{"compound": "Li2AlInSeS3", "space_group": "P1", "method": "DFT-PBEsol", "formation energy from the elements [eV atom⁻¹]": -1.08}